First-principles data

With r2SCAN, we obtain for iron diffusion via vacancies in cubic Ni3Si (Pm-3m) (occupying the Ni lattice site, associated with a missing Ni atom) a Bader charge of Fe (in the lowest state) of 0.37 e, a magnetic moment of Fe (in the lowest state) of 2.63 μB, a relaxation volume (in the lowest state) of -1.3 Å³, a shortest Fe-Ni distance (in the lowest state) of 2.40 Å and a shortest Fe-Si distance (in the lowest state) of 2.46 Å.
Calculations on the gas-phase dissociative ionization e⁻ + NiCpF → NiF + Cp⁺ + 2 e⁻ with CCSD(T)//ωB97X-D3(BJ) (remark: not checked against measurements) yield a thermochemical threshold energy at 0 K of 12.42 eV.
Calculations on the reactant complex (RC) of the oxidative addition Ru(CO)3(g) + H2S(g) → RuH(SH)(CO)3(g) (singlet state) with ωB97X-D3(BJ) yield a S-H distance (bond that the reaction breaks) of 1.34 Å, a S-H Mayer bond order (bond that the reaction breaks) of 0.95, a Ru-S distance (bond that the reaction forms) of 2.41 Å, a Ru-S Mayer bond order (bond that the reaction forms) of 0.50, a Ru-H distance (bond that the reaction forms) of 3.05 Å and a Ru-H Mayer bond order (bond that the reaction forms) of 0.00.
With optB88-vdW//rev-vdW-DF2, we obtain for AlCpI2 adsorbed on Al-terminated NiAl(100) (remark: the same calculation in rev-vdW-DF2 missed its lab check; an adsorbate's ring lies on the surface, and has nearly left its metal) an adsorption energy (negative if bound) of -3.63 eV and a formation energy (against Al(s), CH4(g), HI(g) and H2(g)) of 0.05 eV.
Calculations on a Si atom (bonded to O and 3 C) of intact adsorbed SiMe3(OH) on bare NiSi(010), in the setting Pnma, whose b is the shortest axis (coverage 0.89 per nm²) with r2SCAN ΔSCF on r2SCAN+rVV10 geometries (remark: not checked against measurements; the thin slab distorts; the surface is metastable, as it has a lower form) yield an initial-state part of the Si 2p3/2 shift (relative to Si bonded to O and 3 C in gaseous SiMe3(OH), after adding the adsorbate-free surface's work function) of 2.00 eV.
With rev-vdW-DF2, we obtain for the reaction CH3OH* → CH3* + OH* on Ir(211) precovered with 12.8 F per nm² (1.09 nm² cell) (remark: this method missed its lab check on clean surfaces' barriers; the barrier may be far too high, as the path may not begin at the reactant's lowest pose) an activation barrier from the adsorbed reactant of 1.87 eV and an energy of the transition state less that on the clean surface, both relative to the gas of -0.34 eV.
Calculations on dissolved K in Re (P63/mmc) with RPBE on r2SCAN geometries (remark: the same calculation in r2SCAN missed its lab check on differences between solutes; may not be converged with the cell's size; this route is in doubt) yield an equilibrium activation energy of diffusion by vacancies, from its most stable site of 3.56 eV.
Calculations on the reaction Ga(C2H5)2* + F* → Ga vacancy + GaF(C2H5)2(g) at a top Ga atom (originally bonded to 5 F) on amorphous GaF3 (1.39 nm² cell) with rev-vdW-DF2//r2SCAN+rVV10 (remark: not checked against measurements; a state may be metastable; one site of one small amorphous model) yield a desorption energy of the etch product of 2.19 eV.
Calculations on Si2Cl6 adsorbed on the Si-terminated NiSi2(111) surface pre-covered by 7.8 Cl nm⁻² (slab cell with a surface area of 1.15 nm²) with rev-vdW-DF2 yield a net Bader charge on the adsorbate of 0.01 e, a work function change on adsorption of -0.01 eV and a highest harmonic wavenumber of the adsorbate of 584 cm-1.
With PBEsol, we obtain for Cu diffusion in bulk fcc Au (remark: the same calculation in r2SCAN missed its lab check) an energy of the substitutional Cu above the most stable state of Cu there of 0.00 eV and an energy of the pair of substitutional Cu and a vacancy on Au sites above the most stable state of Cu there of 0.60 eV.
Calculations on the Al_{Hf}-W_{Hf} complex in ZrHfO4 (Pc) (polar orthorhombic phase, Hf and Zr in alternate (001) planes, charge 0, spin 1/2, about C1 symmetry, nucleus: Zr with 7 O at 2.06 to 2.27 Å, 3.39 Å from the atom with the most spin) with PBEsol on HSE06 geometries (remark: not checked against measurements) yield a quadrupole coupling eQVzz/h of ⁹¹Zr of 35.5 MHz.
Calculations on iron diffusion via vacancies in cubic RuSi (Pm-3m) (occupying the Ru lattice site, associated with a missing Ru atom) with RPBE on r2SCAN geometries (remark: not checked against measurements) yield a solute-vacancy binding energy (positive if they attract) of 0.10 eV.
Calculations on the gas-phase protolysis Ru(CH3)Cp(CO)2 + N2H4 → Ru(NH2NH)(CH3)(CO)2 + CpH with ωB97X-D3(BJ) yield a Ru-C distance (reacting bond in the first reactant) of 2.25 Å, a Ru-C Mayer bond order (reacting bond in the first reactant) of 1.84, a Hirshfeld charge on the Ru in the first reactant of 0.33 e, a H-N distance (reacting bond in the second reactant) of 1.02 Å and a H-N Mayer bond order (reacting bond in the second reactant) of 0.99.
With r2SCAN, we obtain for the H_{i}-O_{i} complex in hexagonal La2O3 (charge +1, at a 6-fold site of O, C1 symmetry, atom: the defect's H, with 1 O and 3 La as neighbours) an on-site force constant (stiffest axis, with all other atoms held) of 43.1 eV/Å², an on-site force constant (middle axis, with all other atoms held) of 4.69 eV/Å², an on-site force constant (softest axis, with all other atoms held) of 1.02 eV/Å² and a harmonic zero-point energy with H less that with D of 89 meV.
With r2SCAN on r2SCAN+rVV10 geometries, we obtain for an F atom (in C4F4; bonded to C; F-C 1.34 Å; one of 2 alike) of reacted hexafluorobutadiene (split into C4F4 (on Hf and O) and 2 × F (on Hf)) on bare monoclinic HfO2(001) (coverage 0.95 per nm²) (remark: the surface is metastable, as it has a lower form; other products may be lower) a Bader charge of F (ground state) of -0.64 e, a Bader charge of F (with the core hole, counting its charge) of 0.07 e and an adsorbate's gain of Bader electrons with the core hole (which overstates the charge transfer) of 0.30.
Calculations on the N_{O}-Ti_{Zr} complex in monoclinic ZrO2 (P21/c) (charge 0, spin 1/2, on the O site with 3 Zr at a mean 2.09 Å, about C1 symmetry, nucleus: Ti with 6 O at 1.86 to 2.35 Å and 1 N at 1.96 Å, part of the defect, 1.96 Å from the atom with the most spin) with DD-PBE0 on HSE06 geometries (remark: not checked against measurements; this charge is never the stable one) yield a quadrupole coupling eQVzz/h of ⁴⁷Ti of -31.0 MHz.